First-principles data

| Formula | Space group | Case | Method | Remark | ΔEf [eV] |
|---|---|---|---|---|---|
| ScCoZn | P31m | neutral Co-on-Zn antisite, 27-atom cell, from the pure elements | PBEsol | - | 0.31 |
| Cd2Hg3Te5 | Cm | neutral Cd vacancy, 30-atom cell, from the pure elements | TM | doubtful: it includes the strain energy of another functional's geometry | 1.94 |
| rhombohedral Mg3Zn4O7 | R3 | point defect Vac(Mg)⁰, 28-atom cell, chemical potentials of the pure elements | LDA | doubtful: it includes the strain energy of another functional's geometry | 8.69 |
| Ca2Pt4ZnSi3 | P-4m2 | neutral Ca-on-Zn antisite, 40-atom cell, from the pure elements | r²SCAN+SOC | doubtful: it includes the strain energy of another functional's geometry | 0.62 |
| monoclinic GaAlS2Se | Cm | point defect Ga(Al)⁰, 30-atom cell, chemical potentials of the pure elements | r²SCAN+D3(BJ)-ATM | - | 0.96 |
| tetragonal La2Sb | P4/nmm | point defect Vac(La)⁰ (5-fold site), La-rich environment, 24 atoms per supercell | r2SCAN | - | 2.44 |
| tetragonal ScRu2P2 | I4/mmm | point defect Vac(Sc)⁰, 25-atom cell, chemical potentials of the pure elements | PET-OMat-S (machine-learned potential) | - | 2.92 |
| ScIn2S4 | Imma | neutral Sc interstitial, 28-atom cell, from the pure elements | HSE06 | doubtful: it includes the strain energy of another functional's geometry | -2.85 |
| tetragonal Ir3Cu | P4/mmm | point defect Vac(Cu)⁰, Cu-rich environment, 32 atoms per supercell | r2SCAN | - | 1.72 |
| hexagonal LaTa6Sn6 | P6/mmm | point defect Vac(Ta)⁰, 26-atom cell, chemical potentials of the pure elements | PBEsol | - | 2.18 |
| tetragonal CsMg4SbBi2 | P4/mmm | point defect Cs(i)⁰, 32-atom cell, chemical potentials of the pure elements | PBEsol | doubtful | 2.37 |
| triclinic Ga4Al3Sb7 | P1 | point defect Vac(Al)⁰ (site 1 of 2), 28-atom cell, chemical potentials of the pure elements | HSE06 | doubtful: it includes the strain energy of another functional's geometry | 3.23 |
| rhombohedral V3CoGaSe8 | R3m | point defect Va(Se)⁰ (next to 1 Ga and 3 V), 26-atom cell, chemical potentials of the pure elements | r2SCAN | doubtful | 2.97 |
| trigonal Hf5TaC2 | P3m1 | point defect Vac(C)⁰ (next to 6 Hf), 32-atom cell, chemical potentials of the pure elements | SevenNet-l3i5 (machine-learned potential) | - | 1.99 |
| cubic MgLaCuGa | F-43m | point defect La(Mg)⁰, 32-atom cell, chemical potentials of the pure elements | PET-OMAD-S (machine-learned potential) | - | -0.44 |
| Nb3V8Al | P3m1 | neutral Al-on-Nb antisite (next to 4 Nb and 12 V), 36-atom cell, from the pure elements | PET-OMat-S (machine-learned potential) | - | 0.34 |
| RbAuS2O8 | P-1 | neutral H interstitial, 36-atom cell, from the pure elements | MACE-MPA-0 (machine-learned potential) | - | -0.86 |
| orthorhombic CsLaCdTe3 | Cmcm | point defect Vac(Cd)⁰, 36-atom cell, chemical potentials of the pure elements | HSE06 | - | 2.38 |
| In2GaAlAs4 | R3m | neutral Al-on-In antisite (site 1 of 2), 32-atom cell, from the pure elements | LAK | doubtful: it includes the strain energy of another functional's geometry | -0.57 |
| tetragonal ZrPd5Ag2 | I4/mmm | point defect Ag(Zr)⁰, 32-atom cell, chemical potentials of the pure elements | HSE06 | doubtful: it includes the strain energy of another functional's geometry | 3.23 |
| orthorhombic Hf5IrNi2 | Fmmm | point defect Vac(Ir)⁰, 32-atom cell, chemical potentials of the pure elements | LDA | doubtful: it includes the strain energy of another functional's geometry | 4.72 |
| tetragonal BaCuPS4 | I-4 | point defect Vac(Cu)⁰, 28-atom cell, chemical potentials of the pure elements | vdW-DF-cx | doubtful: it includes the strain energy of another functional's geometry | 0.14 |
| Sr3Cu4As4 | P-3m1 | neutral As vacancy (3-fold site), 33-atom cell, from the pure elements | PBEsol | - | 3.54 |
| orthorhombic V2MoSi | Ama2 | point defect Va(Mo)⁰, 32-atom cell, chemical potentials of the pure elements | PET-OMat-S (machine-learned potential) | - | 2.71 |